With PBE+D3(BJ), we obtain for CuBrI (P-4m2) an elastic tensor component C33 of 24.86 GPa and an elastic tensor component C44 of 8.88 GPa.